Relaxed structures from a DFT study of these cases:
- the reaction Hf(THF)* + THF(g) → Hf(THF)2* at a top Hf atom (originally bonded to 6 F; already out on the surface, 6.3 Å from its lattice site) on fluorinated monoclinic HfO2(-111), with 18.3 F per nm²
- the reaction Hf(THF)2* + 4 F* → Hf vacancy + HfF4(THF)2(g) at a top Hf atom (originally bonded to 6 F; already out on the surface, 6.3 Å from its lattice site) on fluorinated monoclinic HfO2(-111), with 18.3 F per nm²
- the reaction Hf* + 4 F* → Hf vacancy + HfF4(g) at a top Hf atom (originally bonded to 6 F; already out on the surface, 6.3 Å from its lattice site) on fluorinated monoclinic HfO2(-111), with 18.3 F per nm²
- the reaction Hf* + 4 F* + 2 THF(g) → Hf vacancy + HfF4(THF)2(g) at a top Hf atom (originally bonded to 6 F; already out on the surface, 6.3 Å from its lattice site) on fluorinated monoclinic HfO2(-111), with 18.3 F per nm²
- a top Hf atom (originally bonded to 6 F; already out on the surface, 6.3 Å from its lattice site) carrying 1 THF on fluorinated monoclinic HfO2(-111), with 18.3 F per nm²
- a top Hf atom (originally bonded to 6 F; already out on the surface, 6.3 Å from its lattice site) carrying 2 THF on fluorinated monoclinic HfO2(-111), with 18.3 F per nm²

They can include metastable forms and reference structures, such as a clean host or a free molecule. Learned potentials proposed many of the starting structures, and made any amorphous part.

A slab (C8F48H16Hf36O50), relaxed in r2SCAN+rVV10 with the first 48 atoms held:
158
Lattice="11.8704 0 0 -4.9449 11.0328 0 0 0 30" pbc="T T F"
F 9.338 1.95 6.002
F 3.736 5.632 6
F -1.868 9.308 6
F 6.496 1.331 6.55
F 0.893 5.012 6.549
F 7.156 8.689 6.55
F 2.478 2.904 6.79
F 8.741 6.584 6.793
F 3.136 10.257 6.793
F -0.059 2.375 6.91
F 6.208 6.051 6.912
F 0.603 9.726 6.913
F 7.902 3.656 7.112
F 2.297 7.333 7.113
F -3.308 11.009 7.113
F 10.588 0.273 7.436
F 4.982 3.952 7.436
F -0.624 7.63 7.437
O 4.238 0.622 7.831
Hf 9.644 2.478 7.787
O -1.368 4.301 7.831
Hf 4.039 6.155 7.787
O 4.898 7.978 7.832
Hf -1.566 9.832 7.787
Hf 6.326 0.195 8.047
Hf 0.721 3.875 8.045
Hf 6.986 7.552 8.046
Hf 3.796 2.488 8.232
Hf -1.809 6.166 8.234
Hf 4.457 9.844 8.233
F 8.348 0.873 8.5
F 2.743 4.551 8.499
F -2.862 8.229 8.502
Hf 0.484 0.349 8.714
Hf 6.749 4.027 8.713
Hf 1.143 7.705 8.713
F 1.806 2.053 8.871
O 5.873 2.157 8.941
F 8.072 5.729 8.873
O 0.267 5.835 8.941
F 2.467 9.407 8.875
O 6.533 9.512 8.942
O -0.677 2.062 9.205
O 5.588 5.74 9.205
O -0.017 9.419 9.206
O 8.494 3.226 9.455
O 2.889 6.904 9.455
O -2.716 10.583 9.456
O 3.788 2.923 10.181
O -1.796 6.539 10.176
O 4.481 10.28 10.157
O 6.558 0.212 10.465
O 0.974 3.847 10.497
O 7.286 7.569 10.471
O 0.223 0.235 10.787
O 6.472 3.946 10.816
O 0.867 7.611 10.818
Hf 5.438 2.001 11.11
Hf -0.073 5.623 11.096
Hf 6.165 9.319 11.091
O 4.873 7.776 11.185
O 4.174 0.43 11.311
Hf -0.327 2.231 11.306
Hf 5.974 6.003 11.284
Hf 0.358 9.678 11.322
O 9.56 1.692 11.493
Hf 8.517 3.508 11.51
O -1.352 4.041 11.472
O 4.045 5.365 11.542
Hf 2.929 7.147 11.502
Hf -2.701 10.84 11.534
Hf 8.319 0.111 11.646
O -1.583 9.057 11.565
Hf -2.849 7.473 11.701
Hf 2.743 3.804 11.771
O 1.735 1.892 12.045
O 8.041 5.561 11.976
O 2.413 9.235 11.964
O 7.173 1.922 12.302
O 1.672 5.586 12.308
O -3.98 9.273 12.365
O -1.143 6.536 12.596
O 5.103 10.199 12.612
O 4.418 2.873 12.705
O -0.411 1.406 13.308
O 6.038 6.347 13.331
O 0.5 10.081 13.377
O 3.402 7.514 13.508
O 8.537 3.674 13.594
O -2.422 10.961 13.704
O 8.068 0.081 13.79
O -3.164 7.264 13.835
O 2.274 3.6 13.935
F 0.885 7.465 13.936
Hf 7.719 5.459 14.106
Hf 2.264 9.162 14.072
Hf 1.39 1.692 14.174
F 6.25 3.807 14.315
F -0.003 4.941 14.254
Hf 10.256 0.049 14.4
Hf 7.587 2.044 14.413
F 6.337 8.705 14.534
F 5.534 1.414 14.594
Hf -1.122 6.765 14.554
Hf 4.258 3.352 14.729
Hf -3.402 9.171 14.683
O 3.967 5.314 14.825
Hf 1.884 5.614 14.819
O -1.355 8.715 14.847
Hf 4.879 7.144 14.958
O 9.48 1.74 15.096
Hf -0.636 10.642 15.123
F -4.596 10.876 15.087
F 4.095 9.319 15.156
F 3.211 1.663 15.365
F -2.471 5.513 15.447
F 6.599 5.986 15.707
F 1.135 9.537 15.712
F 0.515 2.323 15.752
F 2.669 7.315 15.77
F 0.237 6.5 16.052
F -2.46 10.414 16.131
F 7.918 3.231 16.186
F 7.385 0.86 16.256
F 8.143 8.204 16.305
F 2.007 4.571 16.402
F 4.963 3.253 16.522
F 10.219 0.016 16.6
F 5 7.522 16.846
F 4.771 0.19 16.893
Hf 9.089 1.693 17.144
H 3.324 9.587 17.28
H 6.27 4.762 17.822
F 10.502 2.659 17.96
H 6.067 1.901 18.071
H 8.657 4.527 18.128
H 1.914 10.152 18.22
C 2.973 9.904 18.258
O 8.636 0.125 18.606
O 7.895 2.681 18.721
H 5.478 8.978 18.736
C 8.01 4.136 18.911
C 6.588 4.639 18.856
C 6.503 2.257 19.003
H 3.313 7.904 18.96
H 10.631 0.306 19.2
H 4.758 3.502 19.237
C 3.403 8.927 19.323
H 6.476 5.594 19.37
C 5.81 3.503 19.521
C 4.858 9.335 19.56
C 4.778 10.846 19.551
H 6.568 1.445 19.726
H 8.483 4.286 19.884
H 2.806 9.043 20.232
H 9.424 0.234 20.514
H 5.263 8.963 20.501
H 5.886 3.565 20.609

A slab (C8F48H16Hf36O50), relaxed in r2SCAN+rVV10 with the first 48 atoms held:
158
Lattice="11.8704 0 0 -4.9449 11.0328 0 0 0 30" pbc="T T F"
F 9.338 1.95 6.002
F 3.736 5.632 6
F -1.868 9.308 6
F 6.496 1.331 6.55
F 0.893 5.012 6.549
F 7.156 8.689 6.55
F 2.478 2.904 6.79
F 8.741 6.584 6.793
F 3.136 10.257 6.793
F -0.059 2.375 6.91
F 6.208 6.051 6.912
F 0.603 9.726 6.913
F 7.902 3.656 7.112
F 2.297 7.333 7.113
F -3.308 11.009 7.113
F 10.588 0.273 7.436
F 4.982 3.952 7.436
F -0.624 7.63 7.437
O 4.238 0.622 7.831
Hf 9.644 2.478 7.787
O -1.368 4.301 7.831
Hf 4.039 6.155 7.787
O 4.898 7.978 7.832
Hf -1.566 9.832 7.787
Hf 6.326 0.195 8.047
Hf 0.721 3.875 8.045
Hf 6.986 7.552 8.046
Hf 3.796 2.488 8.232
Hf -1.809 6.166 8.234
Hf 4.457 9.844 8.233
F 8.348 0.873 8.5
F 2.743 4.551 8.499
F -2.862 8.229 8.502
Hf 0.484 0.349 8.714
Hf 6.749 4.027 8.713
Hf 1.143 7.705 8.713
F 1.806 2.053 8.871
O 5.873 2.157 8.941
F 8.072 5.729 8.873
O 0.267 5.835 8.941
F 2.467 9.407 8.875
O 6.533 9.512 8.942
O -0.677 2.062 9.205
O 5.588 5.74 9.205
O -0.017 9.419 9.206
O 8.494 3.226 9.455
O 2.889 6.904 9.455
O -2.716 10.583 9.456
O 3.788 2.923 10.181
O -1.795 6.539 10.175
O 4.481 10.28 10.157
O 6.557 0.213 10.465
O 0.974 3.846 10.496
O 7.287 7.57 10.471
O 0.223 0.235 10.787
O 6.472 3.946 10.816
O 0.866 7.611 10.818
Hf 5.439 2.001 11.11
Hf -0.072 5.621 11.094
Hf 6.164 9.319 11.092
O 4.873 7.776 11.178
O 4.173 0.431 11.313
Hf -0.327 2.229 11.308
Hf 5.974 6.004 11.281
Hf 0.359 9.679 11.322
O 9.561 1.691 11.492
Hf 8.519 3.505 11.509
O -1.351 4.04 11.472
O 4.045 5.366 11.541
Hf 2.929 7.149 11.501
Hf -2.701 10.84 11.535
Hf 8.32 0.108 11.648
O -1.583 9.058 11.565
Hf -2.848 7.474 11.698
Hf 2.743 3.805 11.771
O 1.733 1.893 12.048
O 8.043 5.56 11.973
O 2.409 9.236 11.965
O 7.176 1.922 12.302
O 1.672 5.586 12.305
O -3.981 9.274 12.366
O -1.141 6.536 12.595
O 5.101 10.195 12.615
O 4.419 2.875 12.703
O -0.414 1.399 13.311
O 6.041 6.353 13.326
O 0.499 10.08 13.38
O 3.412 7.529 13.502
O 8.545 3.672 13.595
O -2.423 10.96 13.706
O 8.07 0.079 13.792
O -3.162 7.266 13.833
O 2.273 3.598 13.937
F 0.888 7.459 13.942
Hf 7.724 5.46 14.096
Hf 2.265 9.16 14.077
Hf 1.385 1.691 14.176
F 6.256 3.809 14.31
F -0.007 4.936 14.25
Hf 10.251 0.038 14.41
Hf 7.594 2.044 14.413
F 6.33 8.72 14.54
F 5.536 1.418 14.59
Hf -1.12 6.768 14.55
Hf 4.262 3.351 14.728
Hf -3.404 9.173 14.684
O 3.964 5.312 14.812
Hf 1.877 5.595 14.831
O -1.355 8.716 14.845
Hf 4.877 7.142 14.953
O 9.478 1.73 15.113
Hf -0.638 10.643 15.117
F -4.597 10.882 15.103
F 4.077 9.311 15.178
F 3.214 1.664 15.363
F -2.469 5.513 15.443
F 0.517 2.341 15.748
F 6.608 5.986 15.694
F 1.134 9.535 15.72
F 2.669 7.296 15.763
F 0.233 6.486 16.056
F -2.457 10.411 16.133
F 7.367 0.851 16.249
F 7.917 3.213 16.193
F 8.148 8.198 16.303
F 2.015 4.559 16.415
F 4.974 3.274 16.52
F 5.239 11.021 16.599
F 5.016 7.492 16.842
F 4.769 0.203 16.887
Hf 9.064 1.662 17.166
H 6.507 4.934 17.715
H 3.153 8.684 17.659
F 10.544 2.5 18
H 8.873 4.524 18.035
H 1.713 10.662 17.956
H 6.055 2.132 18.143
O 8.56 0.122 18.65
O 7.953 2.785 18.727
C 2.892 8.943 18.682
H 5.561 10.444 18.701
C 8.197 4.233 18.837
C 6.823 4.854 18.752
C 2.381 10.354 18.755
C 6.536 2.507 19.046
H 2.157 8.223 19.041
H 4.906 3.912 19.219
H 6.8 5.848 19.197
H 4.877 8.25 19.236
C 4.689 10.413 19.348
C 5.957 3.836 19.492
C 4.151 8.996 19.553
H 1.937 10.582 19.728
H 6.537 1.749 19.827
H 8.684 4.394 19.801
H 4.887 10.948 20.277
H 6.055 3.954 20.574
H 3.903 8.834 20.603

A slab (C8F48H16Hf36O50), relaxed in r2SCAN+rVV10 with the first 48 atoms held:
158
Lattice="11.8704 0 0 -4.9449 11.0328 0 0 0 30" pbc="T T F"
F 9.338 1.95 6.002
F 3.736 5.632 6
F -1.868 9.308 6
F 6.496 1.331 6.55
F 0.893 5.012 6.549
F 7.156 8.689 6.55
F 2.478 2.904 6.79
F 8.741 6.584 6.793
F 3.136 10.257 6.793
F -0.059 2.375 6.91
F 6.208 6.051 6.912
F 0.603 9.726 6.913
F 7.902 3.656 7.112
F 2.297 7.333 7.113
F -3.308 11.009 7.113
F 10.588 0.273 7.436
F 4.982 3.952 7.436
F -0.624 7.63 7.437
O 4.238 0.622 7.831
Hf 9.644 2.478 7.787
O -1.368 4.301 7.831
Hf 4.039 6.155 7.787
O 4.898 7.978 7.832
Hf -1.566 9.832 7.787
Hf 6.326 0.195 8.047
Hf 0.721 3.875 8.045
Hf 6.986 7.552 8.046
Hf 3.796 2.488 8.232
Hf -1.809 6.166 8.234
Hf 4.457 9.844 8.233
F 8.348 0.873 8.5
F 2.743 4.551 8.499
F -2.862 8.229 8.502
Hf 0.484 0.349 8.714
Hf 6.749 4.027 8.713
Hf 1.143 7.705 8.713
F 1.806 2.053 8.871
O 5.873 2.157 8.941
F 8.072 5.729 8.873
O 0.267 5.835 8.941
F 2.467 9.407 8.875
O 6.533 9.512 8.942
O -0.677 2.062 9.205
O 5.588 5.74 9.205
O -0.017 9.419 9.206
O 8.494 3.226 9.455
O 2.889 6.904 9.455
O -2.716 10.583 9.456
O 3.792 2.935 10.178
O -1.795 6.547 10.178
O 4.48 10.273 10.163
O 6.571 0.219 10.468
O 0.99 3.852 10.506
O 7.292 7.562 10.485
O 0.225 0.233 10.798
O 6.465 3.947 10.812
O 0.877 7.619 10.819
Hf 5.445 1.995 11.11
Hf -0.067 5.631 11.094
Hf 6.167 9.318 11.101
O 4.175 0.415 11.241
O 4.876 7.773 11.176
Hf -0.348 2.243 11.309
Hf 5.985 6.003 11.319
Hf 0.364 9.681 11.315
O -1.355 4.057 11.414
O 9.556 1.694 11.451
Hf 8.511 3.521 11.481
Hf 2.939 7.16 11.51
Hf -2.684 10.819 11.518
O 4.055 5.359 11.588
O -1.573 9.043 11.579
Hf 8.327 0.126 11.652
Hf -2.854 7.448 11.718
Hf 2.74 3.805 11.758
O 8.037 5.538 12.012
O 2.411 9.254 11.975
O 1.699 1.883 12.056
O 7.195 1.946 12.3
O 1.677 5.6 12.322
O -3.961 9.258 12.375
O -1.129 6.536 12.599
O 5.121 10.213 12.626
O 4.339 2.756 12.688
O -0.5 1.579 13.349
O 6.093 6.427 13.346
O 0.517 10.155 13.372
O 3.43 7.574 13.5
O 8.706 3.656 13.556
O -2.344 11.014 13.65
O 8.104 0.144 13.819
O 2.262 3.602 13.941
F 6.177 3.899 13.879
O -3.148 7.237 13.866
F 0.885 7.516 13.924
Hf 1.387 1.697 14.105
Hf 2.274 9.193 14.082
Hf 7.717 5.403 14.19
F -0.006 4.95 14.26
Hf 10.209 0.048 14.442
Hf 7.715 2.178 14.412
Hf -1.111 6.786 14.551
F 6.323 8.746 14.576
F 5.718 1.515 14.742
Hf 4.301 3.398 14.673
Hf -3.39 9.15 14.662
F -4.525 10.878 14.724
O 3.954 5.343 14.785
Hf 1.882 5.629 14.817
O -1.337 8.754 14.858
Hf 4.887 7.184 14.966
Hf -0.64 10.688 15.079
F 4.065 9.378 15.204
F 3.234 1.705 15.308
O 9.357 1.612 15.472
F -2.425 5.522 15.465
F 7.568 3.697 15.746
F 6.567 6.035 15.721
F 2.643 7.341 15.736
F 1.189 9.692 15.717
F 0.295 2.119 15.8
F 0.252 6.522 16.042
F -2.527 10.489 16.07
F 8.162 8.232 16.309
F 1.962 4.53 16.371
F 5.773 10.838 16.443
F 4.948 3.341 16.479
F 4.969 7.532 16.839
F 4.704 0.258 16.864
H 6.854 1.899 17.211
Hf 10.501 1.753 17.324
H 2.327 1.785 17.46
H 8.865 4.768 17.711
F -0.755 3.484 17.844
H 6.472 4.579 17.887
O 8.625 2.72 17.955
H -4.479 10.048 18.133
O 0.524 1.097 18.243
C 7.381 1.976 18.166
C 1.753 1.89 18.379
H 7.651 0.988 18.531
H 1.451 2.926 18.513
C 8.486 4.093 18.473
H -2.139 10.408 18.52
F 9.889 0.66 18.772
C 7.011 4.243 18.771
C -4.23 10.807 18.872
H 5.518 2.66 19.004
C 6.586 2.821 19.138
C -2.779 10.796 19.312
H 9.112 4.155 19.365
C 2.468 1.245 19.541
H 3.536 1.46 19.518
H 6.841 4.956 19.576
H 6.938 10.758 19.702
H 6.864 2.577 20.166
H -2.642 10.188 20.206
H 2.055 1.591 20.491

A slab (C8F48H16Hf36O50), relaxed in r2SCAN+rVV10 with the first 48 atoms held:
158
Lattice="11.8704 0 0 -4.9449 11.0328 0 0 0 30" pbc="T T F"
F 9.338 1.95 6.002
F 3.736 5.632 6
F -1.868 9.308 6
F 6.496 1.331 6.55
F 0.893 5.012 6.549
F 7.156 8.689 6.55
F 2.478 2.904 6.79
F 8.741 6.584 6.793
F 3.136 10.257 6.793
F -0.059 2.375 6.91
F 6.208 6.051 6.912
F 0.603 9.726 6.913
F 7.902 3.656 7.112
F 2.297 7.333 7.113
F -3.308 11.009 7.113
F 10.588 0.273 7.436
F 4.982 3.952 7.436
F -0.624 7.63 7.437
O 4.238 0.622 7.831
Hf 9.644 2.478 7.787
O -1.368 4.301 7.831
Hf 4.039 6.155 7.787
O 4.898 7.978 7.832
Hf -1.566 9.832 7.787
Hf 6.326 0.195 8.047
Hf 0.721 3.875 8.045
Hf 6.986 7.552 8.046
Hf 3.796 2.488 8.232
Hf -1.809 6.166 8.234
Hf 4.457 9.844 8.233
F 8.348 0.873 8.5
F 2.743 4.551 8.499
F -2.862 8.229 8.502
Hf 0.484 0.349 8.714
Hf 6.749 4.027 8.713
Hf 1.143 7.705 8.713
F 1.806 2.053 8.871
O 5.873 2.157 8.941
F 8.072 5.729 8.873
O 0.267 5.835 8.941
F 2.467 9.407 8.875
O 6.533 9.512 8.942
O -0.677 2.062 9.205
O 5.588 5.74 9.205
O -0.017 9.419 9.206
O 8.494 3.226 9.455
O 2.889 6.904 9.455
O -2.716 10.583 9.456
O 3.786 2.909 10.19
O -1.791 6.541 10.173
O 4.477 10.281 10.159
O 6.56 0.202 10.465
O 0.976 3.847 10.511
O 7.277 7.57 10.465
O 0.222 0.242 10.788
O 6.476 3.944 10.812
O 0.871 7.61 10.823
Hf 5.438 1.999 11.114
Hf -0.073 5.622 11.101
Hf 6.162 9.327 11.101
O 4.874 7.78 11.215
O 4.181 0.431 11.333
Hf -0.322 2.236 11.31
Hf 5.971 6.002 11.271
Hf 0.367 9.676 11.334
O 9.558 1.694 11.502
Hf 8.517 3.506 11.498
O -1.36 4.044 11.47
O 4.034 5.362 11.504
Hf 2.928 7.141 11.503
Hf -2.698 10.835 11.53
O -1.576 9.057 11.557
Hf 8.324 0.097 11.653
Hf -2.845 7.48 11.687
Hf 2.759 3.803 11.789
O 1.748 1.886 12.042
O 8.044 5.57 11.958
O 2.429 9.228 11.985
O 7.179 1.905 12.285
O 1.67 5.577 12.32
O -3.977 9.275 12.342
O -1.149 6.533 12.597
O 5.107 10.223 12.622
O 4.484 2.919 12.733
O -0.42 1.465 13.318
O 5.986 6.254 13.321
O 0.499 10.054 13.385
O 3.358 7.44 13.518
O 8.475 3.683 13.6
O -2.428 10.953 13.697
O 8.051 0.077 13.836
O -3.168 7.278 13.815
O 2.292 3.59 13.938
F 0.854 7.472 13.928
Hf 7.696 5.495 14.07
Hf 2.257 9.119 14.096
Hf 1.403 1.683 14.155
F -0.001 4.941 14.248
Hf 10.214 0.122 14.417
Hf 7.594 2.029 14.381
F 6.374 8.606 14.499
F 5.547 1.387 14.614
Hf -1.136 6.754 14.563
F 6.329 3.783 14.654
Hf -3.409 9.166 14.687
Hf 4.266 3.359 14.787
Hf 1.891 5.64 14.789
O 3.965 5.312 14.874
O -1.358 8.71 14.878
Hf 4.875 7.153 14.988
F -4.63 10.845 15.029
O 9.429 1.801 15.135
F 4.13 9.273 15.091
Hf -0.639 10.64 15.138
F 3.213 1.649 15.345
F 9.36 5.513 15.416
F 6.639 6.078 15.697
F 2.613 7.367 15.748
F 1.196 9.653 15.73
F 0.528 2.251 15.77
F 0.227 6.5 16.043
F -2.492 10.444 16.125
F 8.151 8.234 16.326
F 7.373 1.797 16.421
F 1.958 4.572 16.37
F 5.218 10.991 16.507
F 4.783 3.246 16.633
F 4.735 0.211 16.898
F 4.938 7.445 16.866
F 9.958 3.592 17.191
Hf 9.355 1.774 17.332
H 7.011 4.26 17.382
H -4.569 10.938 17.715
H 0.323 3.453 17.754
H 2.195 1.941 17.886
O -0.575 1.655 18.306
C 7.537 4.291 18.339
H 8.429 4.903 18.264
C 0.08 0.378 18.65
C 0.347 2.777 18.6
F 8.846 0.506 18.69
O 7.972 2.928 18.665
H 6.496 1.448 18.761
C 1.681 2.109 18.834
H 5.025 3.257 18.93
H 5.94 5.474 19.18
H 6.261 10.801 19.156
H 2.07 0.026 19.407
C 6.873 2.253 19.389
C 1.284 0.778 19.472
H 2.325 2.717 19.469
H -0.041 3.266 19.496
C 6.59 4.644 19.458
C 5.83 3.331 19.659
H 7.324 1.837 20.287
H 7.153 4.92 20.353
H 1.011 0.916 20.521
H 5.412 3.236 20.66

A slab (C8F48H16Hf36O50), relaxed in r2SCAN+rVV10 with the first 48 atoms held:
158
Lattice="11.8704 0 0 -4.9449 11.0328 0 0 0 30" pbc="T T F"
F 9.338 1.95 6.002
F 3.736 5.632 6
F -1.868 9.308 6
F 6.496 1.331 6.55
F 0.893 5.012 6.549
F 7.156 8.689 6.55
F 2.478 2.904 6.79
F 8.741 6.584 6.793
F 3.136 10.257 6.793
F -0.059 2.375 6.91
F 6.208 6.051 6.912
F 0.603 9.726 6.913
F 7.902 3.656 7.112
F 2.297 7.333 7.113
F -3.308 11.009 7.113
F 10.588 0.273 7.436
F 4.982 3.952 7.436
F -0.624 7.63 7.437
O 4.238 0.622 7.831
Hf 9.644 2.478 7.787
O -1.368 4.301 7.831
Hf 4.039 6.155 7.787
O 4.898 7.978 7.832
Hf -1.566 9.832 7.787
Hf 6.326 0.195 8.047
Hf 0.721 3.875 8.045
Hf 6.986 7.552 8.046
Hf 3.796 2.488 8.232
Hf -1.809 6.166 8.234
Hf 4.457 9.844 8.233
F 8.348 0.873 8.5
F 2.743 4.551 8.499
F -2.862 8.229 8.502
Hf 0.484 0.349 8.714
Hf 6.749 4.027 8.713
Hf 1.143 7.705 8.713
F 1.806 2.053 8.871
O 5.873 2.157 8.941
F 8.072 5.729 8.873
O 0.267 5.835 8.941
F 2.467 9.407 8.875
O 6.533 9.512 8.942
O -0.677 2.062 9.205
O 5.588 5.74 9.205
O -0.017 9.419 9.206
O 8.494 3.226 9.455
O 2.889 6.904 9.455
O -2.716 10.583 9.456
O 3.786 2.918 10.19
O -1.796 6.561 10.175
O 4.483 10.296 10.165
O 6.588 0.211 10.475
O 1 3.846 10.506
O 7.277 7.556 10.479
O 0.214 0.258 10.806
O 6.482 3.944 10.812
O 0.87 7.617 10.815
Hf 5.46 2.002 11.111
Hf -0.07 5.641 11.104
Hf 6.153 9.317 11.082
O 4.869 7.773 11.196
O 4.195 0.421 11.262
Hf -0.27 2.302 11.254
O -1.373 4.082 11.33
Hf 5.969 5.989 11.282
Hf 0.363 9.679 11.297
Hf 8.543 3.497 11.519
Hf 2.92 7.132 11.503
O -1.583 9.038 11.54
Hf -2.676 10.847 11.5
O 9.647 1.692 11.585
O 4.041 5.356 11.551
Hf 8.347 0.128 11.694
Hf -2.846 7.457 11.713
Hf 2.763 3.789 11.836
O 8.013 5.533 12.019
O 2.41 9.241 11.967
O 1.746 1.833 12.07
O 7.224 1.916 12.284
O 1.667 5.587 12.278
O -3.971 9.261 12.319
O -1.151 6.541 12.631
O 5.096 10.187 12.636
O 4.454 2.841 12.706
F -0.259 2.467 13.341
O 5.962 6.3 13.345
O 0.435 9.993 13.366
O 3.41 7.537 13.519
O 8.721 3.653 13.635
O -2.287 10.9 13.608
O 8.046 0.037 13.884
O -3.219 7.311 13.856
O 2.329 3.622 13.995
Hf 7.662 5.375 14.114
F 0.878 7.418 14.061
Hf 2.174 9.143 14.053
Hf 1.453 1.63 14.233
O 0.197 0.006 14.277
F -0.042 4.963 14.314
F 6.203 8.679 14.448
Hf 7.687 2.1 14.452
O 6.424 3.762 14.505
Hf -3.503 9.326 14.468
Hf -1.183 6.802 14.597
Hf 5.2 10.674 14.577
F 5.664 1.29 14.669
Hf 4.481 3.338 14.768
Hf 4.805 7.048 14.918
F 9.742 1.559 14.956
O 3.96 5.255 14.964
Hf 1.821 5.457 15.021
O -1.478 8.748 14.993
Hf -0.679 10.628 15.109
F 3.331 1.624 15.219
F 3.898 9.211 15.314
F 9.323 5.541 15.48
F 6.613 6.128 15.732
F 1.154 9.646 15.725
F 0.687 2.229 15.877
F 2.71 7.138 15.874
F -2.787 10.662 15.935
F 0.126 6.475 16.141
F 7.839 8.504 16.303
F 7.657 2.038 16.362
F 5.813 10.263 16.537
F 1.878 4.512 16.639
F 4.747 3.185 16.669
F 5.185 7.818 16.803
F 4.485 0.013 16.957
H 11.265 1.315 17.519
H 6.981 4.067 17.717
H 2.153 1.911 17.812
H 4.881 5.699 17.807
H 8.343 6.07 17.883
Hf 6.614 8.852 18.012
H -2.436 10.611 18.34
C -0.375 1.044 18.545
O -4.496 10.853 18.5
O 6.512 6.711 18.635
C 7.139 4.435 18.732
C 7.699 5.842 18.73
C 1.914 1.628 18.837
H 0.279 3.084 18.832
C 5.3 5.898 18.794
C 1.817 0.128 18.967
F -3.63 8.508 18.965
H 10.586 0.794 19.091
C 0.504 2.086 19.209
H 7.801 3.739 19.247
H 5.108 3.792 19.222
F 5.228 9.193 19.271
C 5.79 4.616 19.426
H 4.602 6.488 19.384
H 2.682 2.033 19.494
H 8.21 6.103 19.656
H -3.057 10.818 20
H 0.37 2.077 20.293
H 5.913 4.733 20.505

A slab (C8F48H16Hf36O50), relaxed in r2SCAN+rVV10 with the first 48 atoms held:
158
Lattice="11.8704 0 0 -4.9449 11.0328 0 0 0 30" pbc="T T F"
F 9.338 1.95 6.002
F 3.736 5.632 6
F -1.868 9.308 6
F 6.496 1.331 6.55
F 0.893 5.012 6.549
F 7.156 8.689 6.55
F 2.478 2.904 6.79
F 8.741 6.584 6.793
F 3.136 10.257 6.793
F -0.059 2.375 6.91
F 6.208 6.051 6.912
F 0.603 9.726 6.913
F 7.902 3.656 7.112
F 2.297 7.333 7.113
F -3.308 11.009 7.113
F 10.588 0.273 7.436
F 4.982 3.952 7.436
F -0.624 7.63 7.437
O 4.238 0.622 7.831
Hf 9.644 2.478 7.787
O -1.368 4.301 7.831
Hf 4.039 6.155 7.787
O 4.898 7.978 7.832
Hf -1.566 9.832 7.787
Hf 6.326 0.195 8.047
Hf 0.721 3.875 8.045
Hf 6.986 7.552 8.046
Hf 3.796 2.488 8.232
Hf -1.809 6.166 8.234
Hf 4.457 9.844 8.233
F 8.348 0.873 8.5
F 2.743 4.551 8.499
F -2.862 8.229 8.502
Hf 0.484 0.349 8.714
Hf 6.749 4.027 8.713
Hf 1.143 7.705 8.713
F 1.806 2.053 8.871
O 5.873 2.157 8.941
F 8.072 5.729 8.873
O 0.267 5.835 8.941
F 2.467 9.407 8.875
O 6.533 9.512 8.942
O -0.677 2.062 9.205
O 5.588 5.74 9.205
O -0.017 9.419 9.206
O 8.494 3.226 9.455
O 2.889 6.904 9.455
O -2.716 10.583 9.456
O 3.792 2.911 10.184
O -1.795 6.568 10.182
O 4.485 10.297 10.162
O 6.596 0.2 10.475
O 1.009 3.872 10.524
O 7.269 7.557 10.492
O 0.208 0.256 10.805
O 6.48 3.947 10.812
O 0.879 7.613 10.824
Hf 5.472 1.996 11.105
Hf -0.097 5.658 11.138
Hf 6.16 9.317 11.082
O 4.853 7.781 11.217
O 4.201 0.419 11.25
Hf -0.264 2.309 11.255
O -1.379 4.084 11.306
Hf 5.968 5.996 11.286
Hf 0.36 9.678 11.296
Hf 8.543 3.501 11.519
O 4.022 5.36 11.544
Hf 2.922 7.135 11.497
O -1.579 9.044 11.54
Hf -2.677 10.855 11.5
O 9.662 1.691 11.61
Hf 8.356 0.128 11.692
Hf -2.825 7.454 11.745
Hf 2.774 3.767 11.814
O 1.741 1.835 12.048
O 8.01 5.537 12.013
O 2.424 9.233 11.988
O 7.232 1.911 12.275
O -3.963 9.267 12.315
O 1.645 5.59 12.367
O 5.078 10.167 12.63
O 4.473 2.828 12.688
O -1.145 6.543 12.671
F -0.213 2.589 13.334
O 5.959 6.346 13.332
O 0.428 9.986 13.363
O 8.72 3.66 13.615
O 3.271 7.417 13.576
O -2.29 10.95 13.597
O 8.046 0.043 13.888
O 2.38 3.619 13.94
O -3.25 7.322 13.881
Hf 7.641 5.38 14.1
Hf 2.151 9.162 14.059
O 0.172 0.057 14.195
Hf 1.448 1.66 14.244
F 0.827 7.454 14.299
Hf 7.697 2.11 14.444
F 6.203 8.706 14.444
O 6.435 3.759 14.498
F -0.027 5.119 14.537
Hf -3.523 9.365 14.453
Hf 5.198 10.702 14.559
F 5.66 1.299 14.662
Hf 1.984 5.578 14.698
Hf -1.27 6.829 14.731
Hf 4.498 3.325 14.763
F 9.757 1.593 14.914
O 4.061 5.25 14.894
O -1.539 8.829 14.944
Hf 4.828 7.077 14.963
Hf -0.702 10.659 15.104
F 3.322 1.647 15.243
F 3.918 9.187 15.259
F 9.214 5.495 15.49
F 6.585 6.141 15.73
F 1.174 9.748 15.725
F 0.674 2.243 15.881
F 2.823 7.097 15.929
F -2.879 10.746 15.903
F 7.841 8.538 16.298
F 7.673 2.014 16.351
F 1.802 4.726 16.378
F -0.476 6.806 16.483
F 5.817 10.314 16.505
F 4.77 3.202 16.664
F 5.226 7.875 16.821
F -0.543 11.011 16.968
H 11.168 1.389 17.498
H 7.152 4.205 17.646
H 2.057 2.087 17.822
H 8.473 6.241 17.84
H 4.981 5.767 17.859
Hf 6.654 8.941 18.02
H -2.468 10.798 18.363
C -0.462 1.134 18.526
O -4.538 10.973 18.488
O 6.628 6.802 18.626
C 7.33 4.55 18.666
C 7.846 5.972 18.687
C 1.806 1.798 18.842
H 0.124 3.197 18.788
C 5.446 5.953 18.827
C 1.758 0.297 18.975
F -3.583 8.663 18.972
H 10.509 0.854 19.074
H 8.027 3.861 19.141
C 0.376 2.214 19.185
H 5.335 3.831 19.206
F 5.255 9.232 19.275
C 5.998 4.671 19.406
H 2.546 2.231 19.515
H 4.763 6.511 19.465
H 8.359 6.228 19.614
H -3.124 10.993 20.011
H 0.225 2.217 20.267
H 6.156 4.764 20.483
